Computed values

## Cd2HgZnSe4 (Pm)
DFT (r2SCAN) results
average Se-site bond length (4 nearest neighbors): 2.616 Å

## C6H6N2O4Se (Cc)
HSE06+D3 results
average Se-site bond length (4 nearest neighbors): 1.729 Å